According to r²SCAN-D4//ωB97X-D3(BJ), the gas-phase dissociative electron attachment e⁻ + CClBr3 → CBr3⁻ + Cl (remark: not checked against measurements) has a thermochemical threshold Eth(0 K) of 0.46 eV.
At the r²SCAN-D4//ωB97X-D3(BJ) level, the gas-phase dissociative ionization e⁻ + PhNMe2 → C7H8N⁺ (SMILES C[N]c1ccccc1) + CH3 + 2 e⁻ (parent molecule: N,N-dimethylaniline) shows a thermochemical threshold Eth(0 K) of 10.30 eV.
According to r²SCAN-D4//ωB97X-D3(BJ), the gas-phase dissociative electron attachment e⁻ + Si(nBu)F3 → Si(nBu)F2⁻ + F (remark: not checked against measurements) has a thermochemical threshold Eth(0 K) of 5.47 eV.
According to PBE0-D3(BJ)//ωB97X-D3(BJ), the gas-phase dissociative ionization e⁻ + AcOtBu → OtBu⁺ (rearranged) + CH3CO + 2 e⁻ (parent molecule: tert-butyl acetate) has a thermochemical threshold Eth(0 K) of 9.99 eV.
According to ωB97M-V//ωB97X-D3(BJ), the gas-phase electron–InHFCl collision process yielding the InHF⁺ fragment ion, a neutral Cl atom and 2 free electrons (remark: not checked against measurements) has a thermochemical threshold Eth(0 K) of 11.60 eV.
At the PBE0-D3(BJ)//ωB97X-D3(BJ) level, the gas-phase ion-pair formation e⁻ + CuF(OH) → CuF⁺ + OH⁻ + e⁻ (remark: not checked against measurements) shows a thermochemical threshold Eth(0 K) of 11.62 eV.
At the r²SCAN-D4//ωB97X-D3(BJ) level, the gas-phase dissociative ionization e⁻ + CuCp(OH2) → Cu(OH2) + Cp⁺ + 2 e⁻ (remark: not checked against measurements) shows a thermochemical threshold Eth(0 K) of 11.12 eV.
According to PBE0-D3(BJ)//ωB97X-D3(BJ), the electron-induced dipolar dissociation of gaseous TaCl2Br2 into Br⁻ and TaCl2Br⁺ (remark: not checked against measurements) has a thermochemical threshold Eth(0 K) of 7.95 eV.
At the ωB97M-V//ωB97X-D3(BJ) level, the gas-phase dissociative ionization e⁻ + ZnEtCl → ZnEt + Cl⁺ + 2 e⁻ (remark: not checked against measurements) shows a thermochemical threshold Eth(0 K) of 17.65 eV.
At the B2GP-PLYP-D3(BJ)//ωB97X-D3(BJ) level, the gas-phase ion-pair formation e⁻ + SnMe3(NSi2H6) → SnMe3⁺ + NSi2H6⁻ + e⁻ (remark: not checked against measurements) shows a thermochemical threshold Eth(0 K) of 7.24 eV.
According to PBE0-D3(BJ)//ωB97X-D3(BJ), gas-phase negative ion formation via e⁻ + AuCl2 → AuCl + Cl⁻ (remark: not checked against measurements) has a thermochemical threshold Eth(0 K) of -0.87 eV.
At the ωB97M-V//ωB97X-D3(BJ) level, gas-phase negative ion formation via e⁻ + SnF3(OH) → SnF2(OH) + F⁻ (remark: not checked against measurements) shows a thermochemical threshold Eth(0 K) of 1.26 eV.
At the ωB97M-V//ωB97X-D3(BJ) level, the gas-phase ion-pair formation e⁻ + SiF(NMe2)3 → Si(NMe2)3⁺ + F⁻ + e⁻ (remark: not checked against measurements) shows a thermochemical threshold Eth(0 K) of 8.52 eV.
At the B2GP-PLYP-D3(BJ)//ωB97X-D3(BJ) level, the gas-phase dissociative electron attachment e⁻ + WCp(CO)2 → WCp(CO)⁻ + CO (remark: not checked against measurements; a ground state's spin is unsure) shows a thermochemical threshold Eth(0 K) of 1.28 eV.
At the r²SCAN-D4//ωB97X-D3(BJ) level, the gas-phase dissociative ionization e⁻ + BH2(NMe2) → BH2⁺ + NMe2 + 2 e⁻ (remark: not checked against measurements) shows a thermochemical threshold Eth(0 K) of 13.87 eV.
At the r²SCAN-D4//ωB97X-D3(BJ) level, gas-phase negative ion formation via e⁻ + IrH2F2 → IrHF2 + H⁻ (remark: not checked against measurements) shows a thermochemical threshold Eth(0 K) of 1.87 eV.
At the ωB97M-V//ωB97X-D3(BJ) level, the gas-phase ion-pair formation e⁻ + SiH2F(NsBu2) → SiHF(NsBu2)⁺ + H⁻ + e⁻ (remark: not checked against measurements) shows a thermochemical threshold Eth(0 K) of 9.29 eV.
According to r²SCAN-D4//ωB97X-D3(BJ), the gas-phase dissociative ionization e⁻ + GeF4(py) → GeF3(py)⁺ + F + 2 e⁻ (py: pyridine) (remark: not checked against measurements) has a thermochemical threshold Eth(0 K) of 11.47 eV.
According to B2GP-PLYP-D3(BJ)//ωB97X-D3(BJ), the dissociative (e,2e) reaction of gas-phase CH2FO leading to neutral HCOF and the H⁺ ion (parent molecule: fluoromethoxy radical) (remark: not checked against measurements) has a thermochemical threshold Eth(0 K) of 13.91 eV.
At the r²SCAN-D4//ωB97X-D3(BJ) level, the gas-phase dissociative electron attachment e⁻ + Si(NMe2)2(OEt) → Si(NMe2)2 + OEt⁻ (remark: not checked against measurements) shows a thermochemical threshold Eth(0 K) of 1.43 eV.
According to B2GP-PLYP-D3(BJ)//ωB97X-D3(BJ), the gas-phase dissociative electron attachment e⁻ + TiPhCl3 → TiCl3 + Ph⁻ (remark: not checked against measurements) has a thermochemical threshold Eth(0 K) of 1.87 eV.
According to r²SCAN-D4//ωB97X-D3(BJ), the gas-phase dissociative ionization e⁻ + GaMe2(OtBu) → GaMe(OtBu) + CH3⁺ + 2 e⁻ (remark: not checked against measurements) has a thermochemical threshold Eth(0 K) of 13.02 eV.
At the PBE0-D3(BJ)//ωB97X-D3(BJ) level, gas-phase MnI(CO)3⁺ production via e⁻ + MnI(CO)4 → MnI(CO)3⁺ + CO + 2e⁻ (remark: not checked against measurements) shows a thermochemical threshold Eth(0 K) of 8.39 eV.
At the B2GP-PLYP-D3(BJ)//ωB97X-D3(BJ) level, the gas-phase dissociative electron attachment e⁻ + InCpCl2 → InCpCl⁻ (rearranged) + Cl (remark: not checked against measurements) shows a thermochemical threshold Eth(0 K) of 0.49 eV.
According to B2GP-PLYP-D3(BJ)//ωB97X-D3(BJ), the gas-phase dissociative ionization e⁻ + GeH2(NMe2)2 → GeH2(NMe2) + NMe2⁺ + 2 e⁻ (remark: not checked against measurements; a ground state's spin is unsure; the ion is taken intact, though it has a lower isomer) has a thermochemical threshold Eth(0 K) of 11.84 eV.
According to r²SCAN-D4//ωB97X-D3(BJ), InF3⁻ formation by DEA to InF3(py) with loss of pyridine in the gas phase (py: pyridine) (remark: not checked against measurements) has a thermochemical threshold Eth(0 K) of -0.95 eV.
At the B2GP-PLYP-D3(BJ)//ωB97X-D3(BJ) level, the gas-phase ion-pair formation e⁻ + tBuCHO → (CH3)2CCHO⁺ + CH3⁻ + e⁻ (parent molecule: 2,2-dimethylpropanal) (remark: not checked against measurements) shows a thermochemical threshold Eth(0 K) of 11.34 eV.
According to B2GP-PLYP-D3(BJ)//ωB97X-D3(BJ), the dissociative (e,2e) reaction of gas-phase CHF2Br leading to neutral CHF2 and the Br⁺ ion (remark: this method's mean absolute error is over its lab check's limit) has a thermochemical threshold Eth(0 K) of 14.51 eV.
At the PBE0-D3(BJ)//ωB97X-D3(BJ) level, the gas-phase DI channel e⁻ + CF3CH=CHF → 2e⁻ + CF3CCHF + H⁺ (parent molecule: (E)-1,3,3,3-tetrafluoropropene) shows a thermochemical threshold Eth(0 K) of 18.46 eV.
At the CCSD(T)//ωB97X-D3(BJ) level, gas-phase negative ion formation via e⁻ + PdF2 → PdF + F⁻ (remark: not checked against measurements; a ground state's spin is unsure) shows a thermochemical threshold Eth(0 K) of -0.29 eV.
According to ωB97M-V//ωB97X-D3(BJ), gas-phase negative ion formation via e⁻ + SnClI → SnCl + I⁻ (remark: not checked against measurements) has a thermochemical threshold Eth(0 K) of -0.34 eV.
At the CCSD(T)//ωB97X-D3(BJ) level, the electron-induced dipolar dissociation of gaseous CF3 into F⁻ and CF2⁺ (remark: not checked against measurements) shows a thermochemical threshold Eth(0 K) of 11.61 eV.